Relaxed structures from a DFT study of interstitial O near the interface of SiO2 on Si3N4

They can include metastable forms and reference structures, such as a clean host or a free molecule. Learned potentials proposed many of the starting structures, and made any amorphous part.

A periodic cell (H11N81O76Si97), relaxed in r2SCAN:
265
Lattice="11.3 0 0 0 11.3 0 0.0291 0.0511 25.4063" pbc="T T T"
O 6.322 10.189 0.167
O 8.989 5.95 0.34
N 1.804 6.501 0.347
Si 6.908 8.68 0.3
Si 3.221 9.756 0.312
O 10.552 10.63 0.292
N 10.727 7.893 0.416
Si 9.632 2.272 0.657
O 5.015 5.966 0.815
N 4.196 8.403 0.84
O 11.096 2.952 0.883
N 1.681 9.291 0.872
Si 1.176 2.04 1.017
Si 6.135 4.829 1.089
N 3.776 11.178 1.089
N 8.318 3.126 1.284
Si 3.486 3.861 1.328
Si 5.508 10.954 1.295
Si 10.008 6.642 1.396
N 6.266 1.083 1.616
O 2.566 2.567 1.665
N 5.094 3.55 1.737
N 9.265 0.884 1.796
N 6.644 8.015 1.873
Si 10.635 11.156 1.861
N 11.202 5.524 1.987
Si 1.526 6.154 1.963
Si 7.783 1.624 2.066
N 0.691 0.912 2.19
N 2.718 4.989 2.341
N 7.127 5.31 2.431
Si 5.039 8.458 2.4
Si 1.305 9.21 2.569
Si 5.525 2.192 2.733
Si 8.051 3.917 2.798
N 10.983 9.798 2.835
N 5.206 10.1 2.816
N 9.16 7.125 2.903
H 10.265 9.089 2.946
Si 3.751 11.053 2.887
Si 7.404 6.948 2.971
N 1.474 7.561 3.08
N 7.089 2.575 3.411
Si 10.988 4.627 3.444
H 3.621 6.93 3.48
N 2.384 10.2 3.505
N 4.306 1.298 3.634
N 0.886 3.438 3.735
N 9.504 3.852 3.732
N 4.41 7.516 3.706
Si 0.716 1.705 3.814
Si 2.389 4.259 3.853
H 9.727 1.851 4.076
N 10.472 1.274 4.432
Si 9.665 6.72 4.539
N 11.17 5.998 4.639
N 6.833 7.382 4.603
N 2.426 5.683 4.74
Si 1.346 6.929 4.729
N 1.957 1.146 4.903
N 3.433 3.533 5
Si 3.522 1.871 5.111
N 8.447 5.547 5.119
Si 1.894 10.717 5.095
H 7.417 2.457 5.205
Si 5.247 7.214 5.174
Si 9.039 4.009 5.452
N 0.328 10.395 5.663
Si 10.284 0.299 5.768
Si 7.795 6.833 5.938
N 9.276 7.767 5.861
N 8.071 2.698 5.961
Si 3.312 4.992 5.969
N 4.874 5.665 6.031
N 1.849 7.7 6.226
N 3.074 10.136 6.233
N 8.919 10.671 6.272
H 10.874 4.968 6.367
H 5.556 10.675 6.4
N 10.188 4.277 6.648
N 5.066 8.273 6.575
N 4.173 1.529 6.688
Si 3.353 8.518 6.811
Si 9.295 9.074 6.901
Si 4.286 11.123 6.961
N 10.74 0.842 7.301
N 2.279 5.159 7.379
Si 5.798 5.259 7.443
N 7.011 6.541 7.415
Si 0.359 10.626 7.371
Si 7.471 2.474 7.551
N 6.067 3.53 7.654
Si 1.825 6.783 7.749
N 7.697 9.151 7.754
Si 7.984 10.886 7.751
N 6.797 0.855 7.921
Si 6.331 8.124 7.87
N 10.759 9.278 7.954
N 1.631 0.189 8.149
Si 4.677 2.538 8.095
Si 10.256 3.775 8.242
N 0.591 3.141 8.275
N 3.166 7.674 8.338
Si 0.53 1.477 8.408
N 8.929 2.697 8.51
Si 1.96 4.049 8.637
N 4.219 10.825 8.691
N 3.27 3.076 8.894
N 4.904 5.526 8.86
N 0.576 6.936 8.946
Si 5.664 0.351 9.242
N 8.876 11.154 9.197
Si 0.232 8.592 9.305
Si 2.597 10.946 9.436
Si 4.296 6.997 9.457
N 5.616 8.128 9.481
Si 9.399 1.453 9.604
N 10.217 4.838 9.587
H 5.274 4.963 9.619
N 5.1 1.841 9.716
N 1.692 9.526 9.874
N 11.085 1.254 9.97
H 9.363 4.818 10.125
N 1.704 4.813 10.172
Si 0.239 5.721 10.205
N 6.461 10.629 10.312
Si 3.57 2.277 10.427
N 2.416 0.971 10.675
Si 8.047 11.158 10.687
N 10.893 8.667 10.897
Si 5.859 9.119 10.862
N 8.426 1.562 10.997
H 8.781 7.034 11.045
N 3.863 6.47 11.052
Si 0.645 0.84 11.371
Si 2.921 4.998 11.362
Si 1.169 9.188 11.471
N 3.675 3.457 11.725
N 11.15 6.229 11.838
Si 9.959 7.523 11.773
O 7.036 8.718 11.946
N 4.46 9.149 11.935
N 8.693 10.734 12.246
Si 3.756 7.611 12.34
N 0.94 10.657 12.275
N 2.023 7.985 12.412
Si 9.067 1.148 12.508
N 10.77 1.573 12.589
O 2.217 5.387 12.788
Si 1.132 6.582 12.936
O 5.622 4.711 12.971
Si 7.429 9.914 13.021
N 6.074 11.037 13.062
Si 4.529 3.518 13.273
N 9.604 8.135 13.335
Si 4.599 10.212 13.345
H 10.179 8.948 13.539
O 5.393 2.215 13.634
O 3.244 11.084 13.557
O 8.031 1.605 13.703
N 4.64 7.022 13.787
Si 1.674 10.716 13.806
O 7.447 6.723 13.929
Si 6.495 1.114 13.992
Si 5.999 5.937 13.959
Si 0.117 1.873 14.114
O 1.227 3.036 14.133
O 0.793 6.833 14.514
Si 8.41 7.914 14.543
O 0.891 0.54 14.625
O 3.599 3.756 14.629
O 1.446 9.389 14.67
N 7.564 9.414 14.669
N 4.839 9.51 14.931
O 10.275 2.208 15.185
Si 4.479 7.886 15.281
Si 2.239 3.259 15.394
O 6.172 5.152 15.383
O 6.379 0.494 15.507
Si 1.474 7.983 15.451
Si 6.282 10.149 15.66
O 2.994 7.606 15.83
O 9.108 7.734 15.985
O 2.467 1.833 16.19
O 1.443 4.274 16.436
O 5.538 7.351 16.417
Si 10.26 1.903 16.766
O 10.416 5.714 16.844
Si 6.281 5.943 16.79
O 0.76 8.196 16.876
O 8.847 1.232 17.098
O 0.137 0.916 17.204
Si 1.732 0.84 17.293
Si 9.269 6.77 17.271
O 6.172 9.888 17.269
Si 0.132 4.583 17.397
O 7.769 6.132 17.405
O 1.998 10.516 17.377
O 10.5 3.275 17.565
O 5.46 5.027 17.823
Si 1.208 9.244 18.047
O 7.324 3.083 18.081
O 4.696 2.544 18.158
Si 8.007 1.643 18.404
Si 5.853 3.619 18.485
O 6.831 0.628 18.719
O 2.265 1.477 18.683
O 9.686 7.511 18.67
O 11.102 9.724 18.7
Si 5.843 10.676 18.655
O 4.368 11.319 18.826
O 0.561 5.055 18.866
Si 3.825 1.529 19.085
O 2.102 8.432 19.149
Si 10.01 8.86 19.537
O 9.022 1.552 19.652
O 8.601 9.604 19.783
O 6.079 9.769 19.982
O 5.867 3.811 20.122
O 3.857 6.646 20.155
O 6.247 5.2 20.393
Si 2.505 7.52 20.439
Si 0.76 4.992 20.465
O 3.913 2.109 20.583
O 1.899 3.865 20.683
O 1.324 6.473 20.861
Si 7.426 9.872 20.886
O 10.66 8.775 21.037
Si 4.897 5.843 21.119
Si 8.986 1.04 21.19
O 10.691 4.583 21.281
Si 3.221 3.305 21.425
O 7.683 0.083 21.468
O 10.254 0.093 21.55
O 2.858 8.494 21.695
O 4.12 4.606 21.822
O 9.016 2.443 21.997
O 5.619 6.9 22.071
O 7.391 8.802 22.1
Si 10.854 10.001 22.118
Si 10.083 3.586 22.448
O 1.126 10.314 22.388
O 2.76 2.57 22.773
Si 6.825 7.517 22.932
O 0.043 2.727 22.974
Si 2.191 9.236 22.959
O 8.032 6.47 23.237
O 10.128 9.501 23.475
Si 1.479 2.995 23.635
O 9.349 4.357 23.683
O 1.499 4.679 23.709
O 1.28 8.167 23.781
O 3.708 6.594 24.026
O 3.234 9.838 24.062
Si 8.32 5.377 24.417
N 6.16 7.839 24.466
Si 2.566 5.551 24.582
H 9.511 1.845 24.692
O 1.574 1.935 24.866
O 6.916 4.776 25.019
Si 9.987 9.31 25.072
O 3.375 4.279 25.187
Si 4.732 7.214 25.162
Si 1.082 8.015 25.375
O 8.473 8.955 25.393

A periodic cell (H11N81O76Si97), relaxed in r2SCAN:
265
Lattice="11.3 0 0 0 11.3 0 0.0291 0.0511 25.4063" pbc="T T T"
O 6.299 10.154 0.152
N 1.783 6.469 0.344
Si 6.862 8.634 0.263
Si 3.2 9.735 0.322
O 10.495 10.583 0.311
O 8.987 5.892 0.356
N 10.704 7.859 0.428
Si 9.616 2.251 0.682
O 4.976 5.938 0.807
N 4.172 8.375 0.834
O 11.068 2.944 0.937
N 1.658 9.268 0.88
Si 1.136 2.009 1.049
Si 6.104 4.809 1.092
N 3.763 11.153 1.094
N 8.29 3.099 1.288
Si 3.464 3.827 1.318
Si 5.497 10.922 1.29
Si 9.996 6.607 1.403
N 6.252 1.051 1.617
O 2.544 2.532 1.65
N 5.072 3.52 1.732
N 9.247 0.863 1.818
N 6.62 7.974 1.845
Si 10.607 11.12 1.876
N 11.194 5.5 1.995
Si 1.515 6.127 1.964
Si 7.763 1.598 2.075
N 0.666 0.875 2.212
N 2.703 4.956 2.336
N 7.101 5.286 2.433
Si 5.022 8.425 2.39
Si 1.29 9.187 2.577
Si 5.507 2.165 2.729
Si 8.029 3.895 2.8
N 5.197 10.065 2.81
N 9.145 7.101 2.897
H 10.254 9.047 2.946
N 10.966 9.765 2.85
Si 3.745 11.023 2.889
Si 7.389 6.926 2.958
N 1.468 7.537 3.078
N 7.067 2.552 3.415
Si 10.977 4.603 3.446
H 3.614 6.896 3.482
N 2.374 10.177 3.509
N 4.294 1.27 3.633
N 0.877 3.414 3.74
N 9.489 3.834 3.73
N 4.399 7.489 3.702
Si 0.703 1.683 3.827
Si 2.38 4.236 3.853
H 9.715 1.841 4.085
N 10.46 1.265 4.443
Si 9.658 6.705 4.532
N 11.162 5.981 4.638
N 6.828 7.372 4.59
N 2.419 5.662 4.736
Si 1.341 6.91 4.728
N 1.952 1.13 4.908
N 3.431 3.515 4.996
Si 3.517 1.853 5.111
N 8.439 5.536 5.114
Si 1.893 10.701 5.098
H 7.417 2.443 5.204
Si 5.245 7.199 5.166
Si 9.034 4.001 5.453
N 0.327 10.384 5.665
Si 10.282 0.287 5.772
N 9.273 7.759 5.85
Si 7.79 6.827 5.927
N 8.073 2.686 5.958
Si 3.313 4.977 5.963
N 4.874 5.651 6.024
N 1.852 7.687 6.218
N 3.081 10.126 6.229
N 8.921 10.66 6.27
H 10.862 4.976 6.361
H 5.565 10.664 6.392
N 10.183 4.28 6.648
N 5.07 8.262 6.564
N 4.18 1.518 6.683
Si 3.358 8.508 6.801
Si 9.299 9.063 6.895
Si 4.296 11.112 6.956
N 10.744 0.835 7.302
N 2.287 5.153 7.376
Si 5.801 5.252 7.436
N 7.012 6.534 7.405
Si 0.364 10.619 7.372
Si 7.479 2.468 7.549
N 6.073 3.524 7.647
Si 1.833 6.776 7.745
Si 7.99 10.877 7.749
N 7.704 9.142 7.751
N 6.807 0.849 7.915
Si 6.337 8.117 7.86
N 10.765 9.268 7.949
N 1.644 0.188 8.136
Si 4.685 2.531 8.086
Si 10.263 3.777 8.241
N 0.599 3.14 8.266
N 3.173 7.67 8.329
Si 0.544 1.476 8.396
N 8.938 2.696 8.504
Si 1.969 4.045 8.634
N 4.233 10.821 8.686
N 3.279 3.072 8.884
N 4.911 5.522 8.854
N 0.587 6.93 8.945
Si 5.677 0.35 9.235
N 8.89 11.15 9.187
Si 0.243 8.586 9.298
Si 4.307 6.997 9.446
Si 2.61 10.946 9.424
N 5.629 8.126 9.47
Si 9.419 1.448 9.588
N 10.23 4.834 9.593
H 5.282 4.963 9.614
N 5.113 1.839 9.708
N 1.704 9.527 9.859
N 11.103 1.248 9.957
H 9.38 4.802 10.137
N 1.718 4.809 10.171
Si 0.254 5.718 10.21
N 6.484 10.63 10.298
Si 3.586 2.281 10.42
N 2.431 0.975 10.661
Si 8.07 11.163 10.68
Si 5.886 9.121 10.846
N 10.909 8.669 10.889
N 8.454 1.565 10.986
N 3.875 6.479 11.041
H 8.803 7.029 11.045
Si 0.672 0.844 11.356
Si 2.938 5.006 11.358
Si 1.184 9.193 11.458
N 3.699 3.467 11.713
N 11.174 6.235 11.845
Si 9.98 7.526 11.77
O 7.062 8.726 11.933
N 4.484 9.168 11.908
N 8.732 10.74 12.234
Si 3.779 7.631 12.318
N 0.965 10.66 12.264
N 2.047 7.997 12.395
Si 9.109 1.157 12.492
N 10.814 1.59 12.572
O 2.24 5.399 12.786
O 5.652 4.739 12.945
Si 1.162 6.6 12.938
Si 7.465 9.922 13.008
N 6.122 11.058 13.033
Si 4.57 3.537 13.251
N 9.629 8.154 13.324
Si 4.636 10.25 13.302
H 10.198 8.973 13.516
O 3.293 11.144 13.489
O 5.443 2.237 13.591
O 8.08 1.625 13.685
N 4.672 7.053 13.757
Si 1.738 10.741 13.775
Si 6.025 5.961 13.939
O 7.481 6.735 13.92
Si 6.542 1.139 13.961
Si 0.172 1.885 14.094
O 1.281 3.048 14.145
O 0.851 6.877 14.519
Si 8.441 7.929 14.537
O 0.957 0.56 14.598
O 3.652 3.772 14.612
O 1.577 9.423 14.665
N 7.589 9.428 14.66
N 4.856 9.561 14.89
O 10.326 2.192 15.168
Si 4.529 7.933 15.241
Si 2.312 3.257 15.396
O 6.177 5.178 15.366
O 6.422 0.527 15.477
Si 1.553 8.02 15.452
Si 6.301 10.186 15.63
O 3.068 7.618 15.842
O 9.173 7.74 15.963
O 2.597 1.829 16.179
O 5.662 7.448 16.322
O 1.511 4.256 16.455
Si 10.373 1.85 16.738
Si 6.334 6.016 16.739
O 10.469 5.689 16.823
O 0.822 8.266 16.862
O 9.025 1.04 17.073
O 0.288 0.917 17.174
Si 9.332 6.762 17.24
O 6.153 9.961 17.241
Si 1.875 0.877 17.33
Si 0.177 4.554 17.392
O 7.825 6.14 17.359
O 10.58 3.223 17.545
O 2.106 10.548 17.496
O 7.774 3.034 17.831
O 5.434 5.258 17.814
Si 1.236 9.279 18.075
Si 8.2 1.527 18.36
O 4.799 2.835 18.377
O 9.747 7.502 18.643
Si 5.872 10.768 18.621
O 6.914 0.675 18.686
O 2.367 1.623 18.686
O 11.107 9.749 18.695
O 4.454 0.22 18.811
Si 5.729 4.07 18.845
O 0.556 5.037 18.875
Si 3.913 1.712 19.148
O 7.309 3.651 19.077
O 2.057 8.411 19.19
Si 10.025 8.855 19.521
O 9.152 1.423 19.647
O 8.585 9.544 19.765
O 6.056 9.813 19.921
O 5.545 4.68 20.299
O 3.737 6.592 20.261
Si 0.685 4.972 20.48
Si 2.41 7.5 20.492
O 3.951 2.218 20.681
O 1.812 3.837 20.727
Si 7.391 9.825 20.846
O 1.213 6.462 20.902
O 10.663 8.779 21.028
Si 8.974 0.987 21.197
Si 4.7 5.69 21.206
O 10.607 4.548 21.272
O 7.67 11.325 21.446
Si 3.093 3.286 21.539
O 10.234 0.077 21.631
O 2.808 8.486 21.723
O 8.923 2.415 21.959
O 5.704 6.613 22.036
O 7.28 8.718 22.024
O 3.863 4.613 22.097
Si 10.836 9.974 22.146
Si 9.992 3.548 22.431
O 1.099 10.313 22.428
O 2.6 2.436 22.796
Si 6.787 7.429 22.901
O 11.23 2.679 22.983
Si 2.159 9.231 22.989
O 8.052 6.48 23.275
O 10.101 9.44 23.482
Si 1.352 2.92 23.673
O 9.274 4.309 23.674
O 1.411 4.601 23.77
O 1.25 8.154 23.797
O 3.652 6.565 24.016
O 3.216 9.827 24.076
Si 8.297 5.355 24.432
N 6.095 7.802 24.419
Si 2.521 5.497 24.573
H 9.521 1.817 24.717
O 1.457 1.854 24.892
O 6.886 4.767 25.023
Si 4.681 7.179 25.149
Si 9.948 9.261 25.078
O 3.355 4.24 25.175
Si 1.059 7.987 25.388
O 8.432 8.881 25.359

A periodic cell (H11N81O76Si97), relaxed in r2SCAN:
265
Lattice="11.3 0 0 0 11.3 0 0.0291 0.0511 25.4063" pbc="T T T"
O 6.31 10.12 0.145
Si 6.867 8.595 0.248
Si 3.222 9.711 0.316
O 10.491 10.554 0.322
O 9.027 5.845 0.365
N 1.813 6.461 0.368
N 10.732 7.831 0.45
Si 9.631 2.236 0.695
O 4.988 5.899 0.794
N 4.189 8.342 0.819
N 1.676 9.258 0.876
O 11.076 2.94 0.961
Si 1.144 2.002 1.068
Si 6.121 4.779 1.088
N 3.782 11.129 1.092
N 8.3 3.079 1.292
Si 3.475 3.809 1.331
Si 5.515 10.892 1.288
Si 10.017 6.58 1.417
N 6.268 1.021 1.622
O 2.553 2.516 1.675
N 5.086 3.491 1.726
N 9.26 0.847 1.824
N 6.625 7.941 1.833
Si 10.616 11.104 1.883
N 11.217 5.484 2.013
Si 1.535 6.116 1.982
Si 7.775 1.577 2.08
N 0.672 0.861 2.22
N 2.724 4.943 2.35
N 7.108 5.264 2.434
Si 5.03 8.395 2.38
Si 1.305 9.178 2.577
Si 5.519 2.14 2.731
Si 8.037 3.877 2.804
N 5.208 10.035 2.807
N 9.151 7.086 2.897
H 10.271 9.029 2.944
N 10.98 9.75 2.857
Si 3.76 11.003 2.891
Si 7.395 6.906 2.957
N 1.479 7.53 3.082
N 7.077 2.531 3.417
Si 10.983 4.599 3.465
H 3.626 6.861 3.476
N 2.384 10.169 3.514
N 4.308 1.251 3.641
N 9.49 3.835 3.741
N 4.399 7.469 3.693
Si 0.706 1.679 3.834
N 0.88 3.409 3.752
Si 2.385 4.227 3.863
H 9.724 1.866 4.095
N 10.458 1.27 4.444
Si 9.658 6.71 4.54
N 11.16 5.985 4.648
N 6.824 7.37 4.583
N 2.412 5.655 4.743
Si 1.341 6.909 4.731
N 1.958 1.13 4.906
N 3.438 3.513 5.005
Si 3.524 1.85 5.114
N 8.438 5.546 5.12
Si 1.89 10.704 5.099
H 7.413 2.446 5.209
Si 5.242 7.198 5.163
Si 9.027 4.011 5.461
N 0.323 10.402 5.671
Si 10.276 0.303 5.78
N 9.266 7.775 5.848
Si 7.786 6.839 5.928
N 8.063 2.699 5.964
Si 3.308 4.979 5.972
N 4.868 5.658 6.028
N 1.847 7.697 6.212
N 3.072 10.138 6.24
N 8.912 10.679 6.274
H 10.856 4.987 6.366
H 5.551 10.669 6.422
N 5.064 8.269 6.555
N 4.174 1.528 6.693
N 10.176 4.291 6.654
Si 3.353 8.518 6.794
Si 9.292 9.082 6.895
Si 4.281 11.125 6.975
N 10.736 0.854 7.308
N 2.278 5.17 7.382
Si 5.794 5.268 7.442
N 7.006 6.551 7.406
Si 0.359 10.641 7.378
Si 7.466 2.486 7.554
N 6.061 3.541 7.654
Si 1.821 6.794 7.745
N 7.697 9.159 7.753
Si 7.981 10.896 7.755
N 6.796 0.87 7.92
Si 6.329 8.135 7.857
N 10.757 9.289 7.949
N 1.632 0.211 8.149
Si 4.67 2.551 8.094
Si 10.25 3.797 8.249
N 0.584 3.16 8.277
N 3.16 7.693 8.323
Si 0.528 1.496 8.411
N 8.924 2.718 8.51
Si 1.953 4.065 8.641
N 4.215 10.844 8.704
N 3.263 3.091 8.89
N 4.903 5.545 8.858
N 0.577 6.954 8.947
Si 5.662 0.379 9.239
N 8.882 11.175 9.193
Si 0.231 8.61 9.302
Si 4.292 7.022 9.439
Si 2.593 10.971 9.442
N 5.612 8.153 9.463
Si 9.402 1.475 9.598
N 10.213 4.861 9.594
H 5.272 4.991 9.623
N 5.097 1.865 9.718
N 1.685 9.554 9.872
N 11.085 1.28 9.976
H 9.358 4.843 10.13
N 1.698 4.831 10.175
Si 0.236 5.744 10.213
N 6.473 10.657 10.291
Si 3.566 2.305 10.43
N 2.41 1 10.677
Si 8.054 11.188 10.681
Si 5.851 9.161 10.834
N 10.884 8.698 10.887
N 8.431 1.592 10.991
N 3.839 6.52 11.027
H 8.778 7.063 11.057
Si 0.644 0.878 11.381
Si 2.919 5.037 11.358
Si 1.149 9.23 11.467
N 3.669 3.492 11.72
N 11.154 6.264 11.845
Si 9.961 7.557 11.775
O 7.013 8.768 11.934
N 4.435 9.235 11.879
N 8.7 10.767 12.238
Si 3.74 7.69 12.289
N 0.925 10.691 12.285
N 2.013 8.035 12.399
Si 9.075 1.183 12.502
N 10.775 1.614 12.608
O 2.223 5.431 12.785
O 5.593 4.79 12.907
Si 1.141 6.628 12.939
Si 7.415 9.969 13
N 6.079 11.118 13.02
Si 4.534 3.58 13.265
N 9.628 8.192 13.329
Si 4.589 10.313 13.285
H 10.184 9.021 13.513
O 3.239 11.194 13.499
O 5.428 2.3 13.632
O 8.052 1.651 13.698
N 4.65 7.123 13.701
O 7.473 6.792 13.807
Si 1.692 10.769 13.803
Si 6.007 6.04 13.856
Si 6.51 1.177 13.977
Si 0.113 1.903 14.143
O 1.214 3.077 14.169
O 0.84 6.891 14.524
Si 8.406 7.963 14.505
O 0.897 0.572 14.645
O 3.599 3.79 14.625
N 7.556 9.463 14.642
O 1.543 9.441 14.684
N 4.815 9.621 14.866
O 10.278 2.223 15.232
Si 4.523 7.985 15.193
O 6.175 5.288 15.276
Si 2.245 3.312 15.412
O 6.395 0.544 15.486
Si 1.551 8.028 15.457
Si 6.269 10.2 15.626
O 3.078 7.643 15.82
O 9.09 7.747 15.953
O 2.456 1.896 16.242
O 5.719 7.546 16.211
O 1.471 4.358 16.442
Si 6.263 6.06 16.697
Si 10.273 1.98 16.823
O 10.409 5.749 16.856
O 0.838 8.228 16.885
O 8.799 1.466 17.185
O 6.137 9.932 17.232
O 0.136 0.964 17.269
Si 9.243 6.801 17.254
Si 1.741 0.888 17.353
O 5.936 4.411 17.448
Si 0.17 4.66 17.413
O 7.724 6.218 17.417
O 2.008 10.56 17.456
O 10.57 3.339 17.613
O 4.986 5.581 17.655
Si 1.249 9.249 18.092
Si 8.116 1.563 18.633
O 4.837 2.595 18.623
O 6.904 0.555 18.745
O 2.327 1.52 18.73
O 9.696 7.514 18.655
O 11.131 9.708 18.74
Si 5.864 10.653 18.655
O 7.489 3.025 18.947
Si 6.014 3.646 18.904
O 0.609 5.109 18.892
O 4.402 11.314 18.873
O 2.119 8.397 19.195
Si 3.849 1.485 19.255
Si 10.032 8.832 19.553
O 9.24 1.19 19.712
O 8.619 9.557 19.816
O 6.089 9.705 19.955
O 5.851 4.731 20.059
O 3.857 6.556 20.187
Si 0.757 4.958 20.492
Si 2.528 7.457 20.474
O 1.85 3.781 20.728
O 3.84 1.939 20.798
O 1.347 6.419 20.934
Si 7.416 9.784 20.889
Si 4.884 5.61 21.021
O 10.675 8.71 21.053
Si 9.028 0.895 21.288
O 10.663 4.538 21.272
Si 3.133 3.198 21.525
O 7.685 11.276 21.526
O 2.922 8.425 21.724
O 10.271 11.309 21.777
O 8.979 2.38 21.942
O 4.086 4.467 21.853
O 5.806 6.513 21.97
O 7.327 8.667 22.054
Si 10.887 9.88 22.185
Si 10.041 3.525 22.422
O 1.159 10.219 22.4
O 2.68 2.518 22.891
Si 6.824 7.361 22.891
O 11.286 2.662 22.967
Si 2.232 9.159 22.977
O 8.099 6.44 23.291
O 10.169 9.334 23.518
Si 1.378 2.943 23.703
O 9.308 4.267 23.67
O 1.404 4.626 23.775
O 1.314 8.095 23.8
O 3.674 6.509 24
O 3.257 9.792 24.071
Si 8.336 5.312 24.442
N 6.108 7.754 24.397
Si 2.524 5.49 24.593
H 9.554 1.802 24.727
O 1.457 1.859 24.91
O 6.916 4.736 25.025
Si 4.696 7.14 25.135
Si 9.963 9.217 25.107
O 3.333 4.215 25.189
Si 1.084 7.969 25.393
O 8.443 8.835 25.36
